{"formula": "SiCl2N(CH3)2* on TiSi2(131) (C54 phase, Si/Ti termination, cell with a < b < c)", "xc": "rev-vdW-DF2", "remark": "this method missed its lab check; some starts fell apart, so it may be short-lived", "formation energy w.r.t. CH4(g), NH3(g), SiH4(g), HCl(g) and H2(g) [eV]": -2.47}
{"formula": "PF2O adsorbed on the Ir (111) facet", "xc": "RPBE//rev-vdW-DF2", "remark": "the same calculation in rev-vdW-DF2 missed its lab check", "formation energy referenced to gas-phase H2O, PH3, HF and H2 [eV]": -1.87}
{"formula": "Ti(NH2)I3(ads) on TiN(100) with N/Ti termination", "xc": "rev-vdW-DF2", "remark": "this method missed its lab check", "E_form using solid Ti and HI, NH3 and H2 gases as references [eV]": -7.82}
{"formula": "NH2NH on the (111) surface of rhodium precovered with 4.0 chlorine atoms per nm²", "case": "slab cell with a surface area of 1.01 nm²", "xc": "optB88-vdW//rev-vdW-DF2", "remark": "the same calculation in rev-vdW-DF2 missed its lab check on clean surfaces", "formation energy relative to NH3(g) and H2(g) [eV]": 0.60, "change in adsorbate binding energy from the clean surface (positive = weakened, negative = strengthened) [eV]": 0.12}
{"formula": "oxygen interstitial in melt-quenched amorphous InGaZnO4 (270 K/ps)", "case": "at a site where it rests at charge 0 as a peroxide ion, with O bonded to Ga at 2.05 Å, and O bonded to Zn at 1.98 Å, In at 2.28 Å, In at 2.29 Å, Fermi level at the conduction band minimum, against ½O2", "xc": "DD-PBE0", "remark": "a learned potential made the glass; not checked against measurements, and a related check on crystals missed; a single hole may be bound too weakly; one site in one model; includes a lasting rearrangement of the glass; a lower form of another sort isn't counted", "E_f (q = -1) [eV]": 0.07}
{"formula": "Mo(CH3NCH2)(N(CH3)2)3 adsorbed on Si-terminated Mo3Si(110)", "xc": "r2SCAN+rVV10//rev-vdW-DF2", "remark": "the same calculation in rev-vdW-DF2 missed its lab check", "E_form using solid Mo and CH4, NH3 and H2 gases as references [eV]": 7.15}
{"formula": "H interstitial at the SiO2/Si0.75Ge0.25(110) interface (Si0.75Ge0.25 strained to Si)", "case": "8.5 Å into the Si0.75Ge0.25 from interface 2, bonded to 2 Si at charge +1, bonded to 1 Si at charge -1, Fermi level at the VBM of Si0.75Ge0.25, against H2 molecules", "xc": "HISS", "remark": "one site in one model; not checked against measurements", "E_f (q = +1) [eV]": 0.93, "E_f (q = 0) [eV]": 1.98, "E_f (q = -1) [eV]": 2.40}
{"formula": "F on O's site in amorphous In-Ga-Zn oxide (In:Ga:Zn = 5:1:6)", "case": "at an O site originally bonded to Ga at 1.90 Å, Zn at 1.97 Å, In at 2.11 Å, Zn at 2.12 Å, Fermi level at the conduction band minimum, against ½F2 and ½O2", "xc": "HISS", "remark": "a learned potential made the glass; not checked against measurements; one site in one model; includes a lasting rearrangement of the glass", "E_f (q = -1) [eV]": 1.01}
{"formula": "CCHC on the (0001) surface of ruthenium precovered with 9.8 oxygen atoms per nm²", "case": "slab cell with a surface area of 1.02 nm²", "xc": "rev-vdW-DF2", "remark": "this method missed its lab check on clean surfaces", "formation energy relative to CH4(g) and H2(g) [eV]": 4.41, "change in adsorbate binding energy from the clean surface (positive = weakened, negative = strengthened) [eV]": 1.14}
{"formula": "Ta2AlC", "sg": "P63/mmc", "case": "neutral Al vacancy", "xc": "PBEsol on r2SCAN geometries", "remark": "not checked against measurements", "formation energy with μ_Al = E_bulk(Al) [eV]": 3.01}
{"formula": "SiH3SiH2 adsorbed on Mo(110) precovered with 8.9 Cl per nm²", "case": "1.12 nm² cell", "xc": "rev-vdW-DF2", "remark": "this method missed its lab check on clean surfaces; an adsorbed state may be short-lived", "formation energy relative to SiH4(g) and H2(g) [eV]": -0.03, "change in adsorbate binding energy from the clean surface (positive = weakened, negative = strengthened) [eV]": 2.22}
{"formula": "COOH adsorbed on Si-terminated hexagonal MoSi2(10-11)", "xc": "optB88-vdW//rev-vdW-DF2", "remark": "the same calculation in rev-vdW-DF2 missed its lab check; the surface itself rearranges", "formation energy referenced to gas-phase H2O, CH4 and H2 [eV]": 1.10}
{"formula": "SiCl2OC(CH3)(CHC(CH3)(O)) adsorbed on Si-terminated MnP-type RhSi(011) (axes b < a < c)", "xc": "rev-vdW-DF2", "remark": "this method missed its lab check; some starts fell apart, so it may be short-lived", "formation energy w.r.t. CH4(g), H2O(g), SiH4(g), HCl(g) and H2(g) [eV]": 0.39}
{"formula": "AlBrI adsorbed on the Al-terminated (110) surface of γ-TiAl", "xc": "r2SCAN+rVV10//rev-vdW-DF2", "remark": "the same calculation in rev-vdW-DF2 missed its lab check; the slab's lower magnetic state isn't used", "E_form using solid Al and HBr, HI and H2 gases as references [eV]": -3.82}
{"formula": "interstitial H near the pseudomorphic Al0.25Ga0.75N/GaN(0001) interface", "case": "2.7 Å into the GaN from interface 1, the Ga face, (0001), of GaN against Al0.25Ga0.75N, bonded to 1 Ga + 1 N at charge +1, bonded to 3 Ga at charge -1, Fermi level at the VBM of GaN, against H2 molecules", "xc": "HSE06", "remark": "one site in one model; not checked against measurements", "E_f (q = +1) [eV]": -0.68, "E_f (q = 0) [eV]": 3.02, "E_f (q = -1) [eV]": 5.03}
{"formula": "Al(CH3)Cl(ads) on Al3Sc(111) with Al/Sc termination", "xc": "rev-vdW-DF2", "remark": "this method missed its lab check", "E_form using solid Al and CH4, HCl and H2 gases as references [eV]": -1.71}
{"formula": "Cu(CH3N(CH3)CH2C(CH3)O) adsorbed on Al-terminated θ-CuAl2(001)", "xc": "r2SCAN+rVV10//rev-vdW-DF2", "remark": "the same calculation in rev-vdW-DF2 missed its lab check", "formation energy w.r.t. Cu(s) + CH4(g) + H2O(g) + NH3(g) + H2(g) [eV]": 3.72}
{"formula": "amorphous indium gallium oxide (In:Ga = 3:1) with self-trapped holes forming a peroxide defect of charge +2", "case": "on atoms within a few Å of an O site of the highest valence state, which started with In bonds of 2.05, 2.14 and 2.19 Å, for E_C − E_F = 0, perfect film taken as zero", "xc": "r2SCAN", "remark": "a learned potential made the glass; not checked against measurements, and a related check on crystals missed; one site in one model", "E_f (q = +2) [eV]": 1.87}
{"formula": "substitutional N on the O site in amorphous In-Ga-O (In:Ga = 1:2)", "case": "E_F at CBM, vs. ½N2 and ½O2, original O-site coordination: 1 Ga (1.84 Å) + 2 In (2.11, 2.19 Å)", "xc": "DD-PBE0", "remark": "a learned potential made the glass; not checked against measurements, and a related check on crystals missed; a single hole may be bound too weakly; one site in one model", "E_f (q = 0) [eV]": 4.58}
{"formula": "Cu(CF3C(O)CC(CF3)O) fragment adsorbed on the (111) surface of copper", "xc": "r2SCAN+rVV10//rev-vdW-DF2", "remark": "the same calculation in rev-vdW-DF2 missed its lab check", "formation energy w.r.t. Cu(s) + H2O(g) + CH4(g) + HF(g) + H2(g) [eV]": 11.01}
{"formula": "cyclo-CH2CH2CH2CH2CH adsorption structure on HfN(100) with Hf/N surface termination", "xc": "optB88-vdW//rev-vdW-DF2", "remark": "the same calculation in rev-vdW-DF2 missed its lab check; the program warned about an electronic state", "formation energy relative to CH4(g) and H2(g) [eV]": 2.99}
{"formula": "VN", "sg": "P-6m2", "case": "neutral V vacancy", "xc": "RPBE on r2SCAN geometries", "remark": "not checked against measurements", "formation energy with μ_V = E_bulk(V) [eV]": 4.03}
{"formula": "CFO adsorbed on the Co (0001) facet", "xc": "rev-vdW-DF2", "remark": "this method missed its lab check", "formation energy referenced to gas-phase H2O, CH4, HF and H2 [eV]": 1.78}
{"formula": "Al(CH3) adsorbed on Pt(111)", "xc": "optB88-vdW//rev-vdW-DF2", "remark": "the same calculation in rev-vdW-DF2 missed its lab check", "reaction energy of formation from solid aluminum, gaseous CH4 and gaseous H2 [eV]": -2.12}
{"formula": "one added water molecule (whole or as two hydroxyls) in amorphous In-Zn oxide (In:Zn = 2:1)", "case": "at a site beside a void where it rests at charge 0 as two hydroxyls, with O bonded to Zn at 1.94 Å, In at 2.18 Å, Zn at 2.23 Å, and O bonded to Zn at 2.20 Å, In at 2.20 Å, In at 2.21 Å, Fermi level at the conduction band minimum, against water vapour", "xc": "HSE06 (relaxed in HSE06)", "remark": "a learned potential made the glass; not checked against measurements, and a related check on crystals missed; without dispersion; one site in one model", "E_f (q = 0) [eV]": -0.49}
{"formula": "AlH2(N(CH3)3) adsorbed at the Al/Ir-terminated (110) face of IrAl", "xc": "r2SCAN+rVV10//rev-vdW-DF2", "remark": "the same calculation in rev-vdW-DF2 missed its lab check; a bond is so stretched that an adsorbate may be little more than its pieces; some starts fell apart, so it may be short-lived", "E_form using solid Al and CH4, NH3 and H2 gases as references [eV]": -0.68}
{"formula": "Ni(PF3) adsorbed on Si-terminated NiSi2(111)", "xc": "optB88-vdW//rev-vdW-DF2", "remark": "the same calculation in rev-vdW-DF2 missed its lab check", "E_form using solid Ni and HF, PH3 and H2 gases as references [eV]": -3.13}
{"formula": "H2O/2OH defect from one additional water molecule in amorphous In-Ga-Zn-O (cation composition 5:1:3)", "case": "mean over sites beside voids, Fermi level at the conduction band minimum, against water vapour", "xc": "HSE06 (relaxed in HSE06)", "remark": "a learned potential made the glass; not checked against measurements, and a related check on crystals missed; without dispersion", "formation energy (charge 0, as two hydroxyls) [eV]": -1.02, "formation energy (charge 0, as a whole molecule) [eV]": -0.14}
{"formula": "missing O atom near the interface of amorphous HfO2 with amorphous InGaZn4O7", "case": "d = 5.5 Å from interface 1 into a-InGaZn4O7, first shell 1 In / 3 Zn, E_F = E_V (a-InGaZn4O7), μ ref. O2 molecule", "xc": "r2SCAN", "remark": "one site in one model; a nearby site is lower; a lower state of another sort isn't counted; not converged with the cell's size; a lower structure may be missing; not checked against measurements", "E_f (q = +2) [eV]": 0.92}
{"formula": "SiCl2OC(CH3)(CHC(CH3)(O)) adsorbed on Ni/Si-terminated NiSi(010) (axes b < a < c)", "xc": "r2SCAN+rVV10//rev-vdW-DF2", "remark": "the same calculation in rev-vdW-DF2 missed its lab check", "formation energy w.r.t. CH4(g), H2O(g), SiH4(g), HCl(g) and H2(g) [eV]": 0.57}
{"formula": "self-trapped hole center in the peroxide configuration (q = +2) in amorphous In-Ga-Zn oxide (1:3:2 cation ratio)", "case": "averaged over sites at the valence band maximum, Fermi level at the CBM, relative to the defect-free film", "xc": "HISS", "remark": "a learned potential made the glass; not checked against measurements, and a related check on crystals missed", "E_f (q = +2) [eV]": 5.21}
{"formula": "SiH3SiHSiH3 adspecies on the Si termination of TaSi2(10-12)", "xc": "optB88-vdW//rev-vdW-DF2", "remark": "the same calculation in rev-vdW-DF2 missed its lab check; an adsorbate has partly split; some starts fell apart, so it may be short-lived", "formation energy relative to SiH4(g) and H2(g) [eV]": -1.21}